RbMo2O4 (C2/c) by r²SCAN → calculated Eg 0.54 eV
AgB2O6Sr2 (C2/m, #12) by r²SCAN → formation energy per atom -2.50 eV/atom
Ba2N2O2W (P21/c, #14) by G0W0@r2SCAN → calculated G0W0 band gap 4.61 eV
AcNbO4 (I41/a, #88) by HSE06 → calculated Eg (direct) 6.08 eV
LiMg3Pd8Sn4 (Pm-3m) by r²SCAN → ρ 8.87 g/cm³, decomposition energy (negative if stable) 0 meV atom⁻¹, crystal binding energy relative to isolated atoms 3.94 eV/atom, N(EF) 0.34 per eV per atom
Ag3HgPd4 (C2/m, #12) by r²SCAN → ρ 12.07 g/cm³, decomposition energy (negative if stable) 23 meV atom⁻¹, crystal binding energy relative to isolated atoms 3.29 eV/atom, N(EF) 0.41 per eV per atom
hafnium(IV) carbonate (P21/c, #14) by r²SCAN → ρ 4.31 g/cm³, decomposition energy (negative if stable) 13 meV atom⁻¹, crystal binding energy relative to isolated atoms 6.46 eV/atom
Cd2OF2 (P-3m1) by HSE06+D3 → calculated Eg 2.39 eV